DFT results

## tetragonal Sc2HfIr9 (space group P4/mmm), neutral B interstitial, calculated in a cell of 24 atoms
optB88-vdW results
N(E) within ~0.4 eV of EF: 0.743 states/eV per atom